Calculated properties

r2SCAN meta-GGA run on ordered Cs1.5K0.5ScInO4 (C2/m) finished: me* = 0.51 m₀
r2SCAN meta-GGA run on In4GaP4Sb (Imm2) finished: me* = 0.06 m₀
WC run on CsVCl6 (C2/m) (remark: doubtful) finished: me* = 2.77 m₀
r2SCAN meta-GGA run on Al5N3As2 (C2) finished: me* = 0.30 m₀
r2SCAN+rVV10 run on CoI3 (R-3), 2D slab, layer count 1 (remark: doubtful) finished: me* = 7.11 m₀
HSE06+D3 run on ZrTiS4 (P2/m), sheet, 1 layer finished: me* = 0.45 m₀
MS2 run on RbLiCdTe2 (I-4m2) finished: me* = 0.19 m₀
HSE06+D3 run on ScSeCl (Pmmn), sheet, 1 layer (remark: doubtful: two programs disagree under rVV10) finished: me* = 1.54 m₀
TASK run on RhTeBr (C2/m) (remark: doubtful) finished: me* = 0.46 m₀
DFT-LDA run on Cs2InBiI6 (R3) (remark: doubtful) finished: me* = 0.08 m₀
HSE06+D3(BJ) run on ordered Cd0.5Hg0.5Te (P21/c), 2D slab, layer count 1 finished: me* = 0.13 m₀
HSE06 hybrid DFT run on ordered Cd0.25Mg0.75Te (Pmm2) finished: me* = 0.17 m₀
r2SCAN+D3(BJ)-ATM run on RbHgF2Br (P21/m) finished: me* = 0.60 m₀
DFT-LDA run on SnZrO3 (R-3) (remark: doubtful) finished: me* = 0.89 m₀
DFT (PBEsol) run on Ba3CaO4 (Pm-3m) (remark: doubtful: two programs disagree under PBEsol) finished: me* = 0.52 m₀
r2SCAN meta-GGA run on SrCa3Ge2 (Pmc21) finished: me* = 0.25 m₀
DFT (PBEsol) run on ordered OsSi0.75Ge0.25 (R3) finished: me* = 1.49 m₀
r2SCAN+D3(BJ) run on CuV2F12 (P-1) (remark: doubtful) finished: me* = 5.58 m₀
mTASK run on ordered K0.5Rb0.5UO3 (Fm-3m) finished: me* = 1.23 m₀
rVV10 run on MoTe2 (P-6m2) finished: me* = 0.61 m₀
DFT (PBEsol) run on Cs2AcBiTe4 (P2/m) (remark: doubtful) finished: me* = 0.25 m₀
r2SCAN meta-GGA run on Sc6InGaAl4N12 (Cm) (remark: doubtful) finished: me* = 1.21 m₀
AM05 run on KNa2Au3P2 (R-3m) finished: me* = 0.23 m₀
DFT (PBEsol) run on Zn6Se5Te (P31m) finished: me* = 0.10 m₀